Simulation summary

Within r²SCAN molecular dynamics, the recoil ejection of Cu from the surface of pristine Cu(110) (kick along the outward normal to the Cu atom, which has 11 Cu-Cu bonds to the surface and lies 1.14 Å below the highest atom, 0.72 nm² cell at 0 K, one trajectory after a recoil of 5.978 eV) is found to have a magnetic moment within the Cu's atomic spheres (at 13.75 fs) of 0.00 μB, a magnetic moment within the Cu's atomic spheres (at 25.12 fs) of 0.00 μB, a magnetic moment within the Cu's atomic spheres (at 39.34 fs) of 0.00 μB, a magnetic moment within the Cu's atomic spheres (at 51.33 fs) of 0.00 μB, a magnetic moment within the Cu's atomic spheres (at 66.21 fs) of 0.00 μB and a magnetic moment within the Cu's atomic spheres (at 82.55 fs) of 0.00 μB.